the reaction CH2C(O)O* → CHC(O)O* + H* on Rh(100) | harmonic transition-state theory on r²SCAN+rVV10//rev-vdW-DF2 (remark: the same calculation in rev-vdW-DF2 missed its lab check on barriers) | log10(k_1/s⁻¹), forward step, T = 200 °C 5.9 | log10(k_1/s⁻¹), forward step, T = 300 °C 7.3 | log10(k_1/s⁻¹), forward step, T = 400 °C 8.2 | log10 k_b (s⁻¹ per site, unit coverages) at 300 °C 7.3
AlSb (F-43m) at a substitutional C doping level of 2.7×10²⁰ cm⁻³ (Al-site dopant fraction x = 1.56%), periodic impurity array (q = 0), undoped r2SCAN+rVV10 latt. params., w/o SOC | TASK on r²SCAN geometries (remark: not checked against measurements) | doping-induced shift of the lowest majority-spin CBM sublevel -0.063 eV | spectral weight of the lowest sublevel of the split conduction band edge (majority spin) 66 % | energy change from undoped to doped crystal for the second-lowest majority-spin sublevel of the conduction band minimum 0.133 eV | spectral weight of the second-lowest level into which the conduction band edge splits, majority spin 29 %
the transition state of the gas-phase reaction MoH2Cp2 + Si(NH2)4 → MoH2(NH2)Cp + Si(NH2)3(cyclo[CHCHCHCHCH]), singlet path; second reactant: a molecular model of an amino group; surface modeled: silicon nitride | ωB97X-D3(BJ) (remark: another of the model's groups binds in the highest saddle, which may lie too low) | length of the forming Si–C bond 2.08 Å | Mayer's bond order for the nascent silicon-carbon bond 0.74
polar o-Hf0.5Zr0.5O2 co-doped on the cation sublattice with Ga (3.12%) and P (3.12%), mechanically free, single SQS configuration Hf15Zr15GaPO64, uniform polarization flip, spacer layers turn polar and polar layers turn into spacers | DFT-PBEsol (remark: not checked against measurements; another path to the same state is lower) | activation barrier for ferroelectric switching 67.6 meV per formula unit
aqueous-phase ligand exchange [Co(H2O)6]²⁺ + C8H4O4²⁻ → [Co(C8H4O4)(H2O)5] + H2O, ligand, in any protonation state: phthalate | LC-ωPBE-D3(BJ)/SMD//B3LYP-D4 with no outer waters (remark: the same calculation in ωB97M-V/SMD missed its lab check; the method's mean absolute error on like measurements is 10.4 log units) | binding constant expressed as log10 K at 25 °C 11.3
the aqueous cleavage of the Si-O bond of Si(OH)F2-OSi(OH)3 (a cluster model of SiO2) by F⁻ with NH4⁺, 3 further explicit waters, etchant at 1 mol/L, its parts already together, an alternative to the lowest path found, associative path | PBE0-D3(BJ)/SMD//B3LYP-D4 (remark: this method missed its lab check) | effective activation Gibbs energy at 25 °C (maximum rise above the lowest preceding minimum, reactants included) 68.5 kJ mol⁻¹
the sublimation In2(mmp)2(Me)4(s) → In2(mmp)2(Me)4(g), molecular crystal, space group P21/c, 2 formula units per primitive cell | rev-vdW-DF2 (remark: this method missed its lab check on differences between like compounds; this functional's sublimation energies depend on the pseudopotentials) | molar sublimation enthalpy Δ_subH_m(298 K) 116.4 kJ mol⁻¹
[Zn(H2O)6]²⁺ + C10H8N2 = [Zn(C10H8N2)(H2O)4]²⁺ + 2 H2O (aqueous), ligand, in any protonation state: 2,2′-bipyridine | PBE0-D3(BJ)/SMD//B3LYP-D4 with no outer waters (remark: the same calculation in ωB97M-V/SMD missed its lab check; the method's mean absolute error on like measurements is 10.0 log units) | binding constant expressed as log10 K at 25 °C 11.0
bare α-quartz SiO2(0001), dangling bonds closed as Si–O–Si bridges, etch step (*O)SiF3 + H2O(g) → *OH + SiF3(OH)(g) (H2O breaking the last Si-O back bond; once the site has reacted with 3 HF), periodic slab with a lateral area of 1.44 nm² | r²SCAN+rVV10 (remark: not checked against measurements) | ΔE_ads prior to reaction (< 0 when bound) -0.63 eV | E(separated products) − E(separated reactants) 0.14 eV | reaction energy ΔE at the most favourable site found (isolated reactants to isolated products) 0.07 eV | E(adsorbed products) − E(separated reactants) -0.52 eV | desorption energy E_des of the volatile product 0.66 eV
monoclinic ZrO2 (P21/c), Te on O's site, charge +2, on the O site with 3 Zr at 2.05 to 2.16 Å, atom: Te with 3 O at 2.17 to 2.64 Å and 7 Zr at 2.63 to 3.62 Å, part of the defect | HSE06 ΔSCF on r²SCAN geometries (remark: such values missed their lab check, which had only other elements) | Te 3d core-level binding energy shift relative to substitutional Te on the O site in charge state 0 2.50 eV
HfZrO4 (Pc), lanthanum-on-hafnium substitution complexed with a tungsten-on-hafnium substitution, polar orthorhombic phase, Hf and Zr in alternate (001) planes, charge -2, spin 3/2, about C1 symmetry, nucleus: Zr with 7 O at 2.08 to 2.22 Å, 3.43 Å from the atom with the most spin | DFT-HSE06 (remark: hardly checked against measurements for such a metal; the isotropic part is numerically unsure by about 3 MHz; the isotropic part lacks core polarization) | ⁹¹Zr isotropic hyperfine coupling constant -6.66 MHz
rhombohedral BaTiO3, silicon-on-titanium substitution | DFT-r2SCAN | r_min(Si–O), charge state q = 0 1.66 Å | Si displacement from the ideal lattice site, charge state 0 0.63 Å
Ge (Fd-3m) with V on 0.781% of the Ge sites (3.4×10²⁰ cm⁻³), periodic array of neutral dopants, at the undoped r2SCAN lattice, no spin-orbit coupling, conduction band edge taken at L | DFT-r2SCAN (remark: the same calculation in HSE06 missed its lab check) | blue shift of the absorption edge of the undoped host at the same hole concentration in jellium 0.420 eV | Drude effective mass of the pure host with as many valence-band holes on a homogeneous negative background 0.267 m_0 | unscreened plasmon energy of the undoped host at matched hole density in a homogeneous neutralizing background 1.33 eV
(0001) face of wurtzite-structure ZnO after hydroxylation, carrying 5.6 OH bridges per nm², Si atom (bonded to 3 H, and to O of the surface) of intact adsorbed SiH4, areal coverage of 0.92 per square nanometer | HSE06 ΔSCF on r²SCAN+rVV10 geometries (remark: its lab check passed, but had no case like this; the slab has an unscreened polarization field; the slab's own field lowers the top's lines by roughly 0.2 eV against the substrate's; at best metastable, as a reacted form is lower; a bond of the surface opens) | Si 2p3/2 binding energy (referenced to the vacuum level of the adsorbate-free surface, calibrated to one measured line) 104.35 eV
wet-etch step in which aqueous HF2⁻ breaks the Si-O bond of the SiO2 cluster model SiF3-OSi(OH)3, etchant 1 mol dm⁻³, 1 additional explicit solvent water, associative mechanism | LC-ωPBE-D3(BJ)/SMD//B3LYP-D4 (remark: this method missed its lab check; the change with temperature is unreliable; with so few waters the barrier may be far off) | decadic logarithm of the Eyring–Polanyi rate per bond in s⁻¹ at 80 °C with etchant at 1 mol dm⁻³ 7.3
wurtzite AlN (P6_3mc), silicon-on-aluminum substitution complexed with an aluminum vacancy defect, charge +1, spin 3/2, about C1 symmetry, nucleus: Al with 4 N at 1.87 to 1.89 Å, 1.88 Å from the atom with the most spin | r²SCAN on HSE06 geometries (remark: the ground state is unsure) | e²qQ/h of ²⁷Al -3.16 MHz | atomic spin population (Voronoi partitioning) -0.002 electrons
diffusion of the pair of substitutional Cl and a vacancy on Al sites along the Σ5 (310)[001] symmetric tilt grain boundary in θ-CuAl2 | DFT-r2SCAN (remark: not checked against measurements; a path might leave an antisite behind) | diffusion barrier along [1-30] 2.60 eV | lowest activation energy for migration along the boundary minus that in the bulk 0.28 eV | migration barrier in the easiest direction minus the bulk's, plus the segregation energy -1.32 eV
a-TeO2, reaction Te-O + H2O → Te-OH + H-O of one molecule with one Te-O bond, one site chosen for a low-lying TS, d(Te–O) = 2.11 Å, ∠Te–O–Te = 125°, 4 O on the attacked Te, 2 Te on the leaving O | rev-vdW-DF2 on r²SCAN+rVV10 geometries (remark: not checked against measurements; a learned potential made the glass) | pre-reactive complex energy relative to the separated reactants (free molecule and empty glass) -0.53 eV
Ru(acac)2(CO) adsorbed on Al/Ru-terminated RuAl(110), acac: acetylacetonate | optB88-vdW//rev-vdW-DF2 (remark: the same calculation in rev-vdW-DF2 missed its lab check) | formation energy (reference phases: Ru(s), CH4(g), H2O(g), H2(g)) 8.99 eV
aqueous-phase Si–Br bond breaking induced by the HF2⁻ ion in Si(SiH3)3–Br (model cluster for halogen-etched silicon), etchant at 1 mol/L, no additional explicit waters, associative path | PBE0-D3(BJ)/SMD//B3LYP-D4 (remark: this method missed its lab check; the change with temperature is unreliable; rough, as its top isn't a saddle; with so few waters the barrier may be far off) | decadic logarithm of the Eyring–Polanyi rate per bond in s⁻¹ at 80 °C with etchant at 1 mol dm⁻³ 7.2
Ti2AlC (P63/mmc), interstitial F, most stable site, F next to 3 Al and 2 Ti | DFT-r2SCAN | q_Bader(F) -1.03 e | V_Bader(F) 11.0 Å3
one Cd atom on free-standing monolayer 1H-MoSe2 with a vacancy of one Mo and three of its Se neighbours (cut from the upper face), where it lands from below | r²SCAN+rVV10 (remark: this method missed its lab check) | z (mid-plane of the sheet = 0) -1.89 Å
diamond-cubic Ge (Fd-3m), vacancy of Ge next to interstitial F, at the measured lattice, charge -1, spin 1, about Cs symmetry, nucleus: F with 1 Ge at 1.81 Å, part of the defect, 2.73 Å from the atom with the most spin | DFT-HSE06 (remark: the ground state is unsure; probably depends on the cell's size; in a test radical the isotropic part was over 25% off the all-electron value) | ¹⁹F principal hyperfine coupling constant (smallest in magnitude) 31.8 MHz | ¹⁹F principal hyperfine coupling constant (intermediate in magnitude) 50.2 MHz | principal fluorine-19 hyperfine coupling of greatest magnitude 66.5 MHz | core contribution to the ¹⁹F Fermi-contact hyperfine coupling -15.9 MHz
antiferrodistortive SrTiO3, ruthenium-on-titanium substitution, charge -1, spin 1/2, about C4h symmetry, nucleus: O with 1 Ti at 1.89 Å, 1 Ru at 2.00 Å and 3 Sr at 2.68 to 2.85 Å, 2.0 Å from the atom with the most spin, mean of 4 alike | r²SCAN on HSE06 geometries (remark: some of the distortion may be the host's own) | nuclear quadrupole coupling constant of ¹⁷O -3.07 MHz | atomic spin population (Voronoi partitioning) 0.057 electrons
gas-phase ion-pair formation e⁻ + CoCp(CO)(CNMe) → Co(CO)(CNMe)⁺ + Cp⁻ + e⁻, CNMe: methyl isocyanide | r²SCAN-D4//ωB97X-D3(BJ) (remark: not checked against measurements) | E_th (thermochemical, 0 K) 8.08 eV
Al3Ti (I4/mmm), freestanding 0.86-nm-diameter nanowire oriented along the [110] direction, tI8 D0₂₂ lattice, 20 atoms per period along the axis, as Al15Ti5 | PBEsol on rescaled r²SCAN geometries | largest local magnetic moment on any atom 0.92 Bohr magnetons | algebraically smallest magnetic moment on any atom (largest moment defined as positive) -0.43 Bohr magnetons | sum of local magnetic moments per 20-atom cell 0.82 Bohr magnetons
reaction NiCl* → Ni* + Cl* on Ni-terminated δ-Ni2Si(100) (axes b < a < c) precovered with 15.3 Si per nm², simulation cell of 1.05 nm² in the surface plane | optB88-vdW//rev-vdW-DF2 (remark: this method puts whole depositions too far uphill; a bond is so stretched that an adsorbate may be little more than its pieces) | reaction energy with each species adsorbed separately -0.33 eV
HfO2(-111) (monoclinic, hydroxylated, 2.3 terminal OH nm⁻² + 2.3 bridging OH nm⁻²), C atom (in C8H19N2OW; bonded to N and 3 C; one of 2 alike) of the adsorbed product of the step O-W(NtBu)2(NMe2)* + H2O → O-W(NtBu)2(OH)* + HNMe2 (earlier: W(NtBu)2(NMe2)2 binds at O-H and loses NMe2 as HNMe2), areal coverage of 0.76 per square nanometer | r²SCAN+rVV10 (remark: the product may have lower forms) | bond length d(C-N) 1.49 Å | bond length d(C-C) 1.53 Å | height z (z = 0 at the top heavy atom of the adsorbate-free surface) 1.9 Å
MgZn3Se4 (P-43m), interstitial Ti, an ordered alloy | DFT-HSE06 (remark: a lower state may be missing; a further charge may be stable; this method missed its lab check) | lowest thermodynamically stable charge state 0.00 e
AuSn (P6_3/mmc), NiAs prototype, fully relaxed shear in the (10-10)[-12-10] slip system | DFT-r2SCAN (remark: past the first instability in r2SCAN) | interatomic distance of the most elongated Au-Sn neighbor pair at 31.5% applied shear strain 3.045 Å | interatomic distance of the most elongated Au-Sn neighbor pair at 33.2% applied shear strain 3.072 Å | interatomic distance of the most elongated Au-Sn neighbor pair at 35% applied shear strain 3.103 Å
4H-SiC (P63mc), Ti on Si's site next to a vacancy of Si, on the hexagonal site of Si and the quasi-cubic site of Si, net spin 2 μB at charge 0 and 3 μB at charge -1, in a metastable form at charge 0 | DFT-HSE06 (remark: the same atoms are lower as another defect; may be a broken-symmetry spin state; the spin is unsure; the pair isn't bound at some charges) | acceptor ionization energy (-/0) 1.02 eV | E_c − ε(-/0) 2.12 eV
bare, unpassivated (110) InP, surface In atom (bonded to 3 P, and to Cl of the adsorbate; 0.3 Å below the adsorbate-free surface's top heavy atom) beside reacted SiHCl3 (split into Cl2HSi (on P) and Cl (on In)), areal coverage of 0.68 per square nanometer | r²SCAN on r²SCAN+rVV10 geometries (remark: other products may be lower) | ground-state partial charge on In from Bader analysis 1.09 e | Bader charge on In in the core-hole state, including the charge of the hole 1.28 e